First-principles data

crystal; space group; method; n(Cs 5p) per atom summed over filled states; Cs 5p-band center vs. VBM (occupied states) [eV]; n(Pu 6d) per atom summed over filled states; n(Pu 5f) per atom summed over filled states; Pu 5f-band center vs. VBM (occupied states) [eV]; n(Hf 5d) per atom summed over filled states
HfPu2Cs2Se6; #12; r2SCAN+rVV10; 6.0; -9.30; 2.0; 5.3; -0.85; 2.5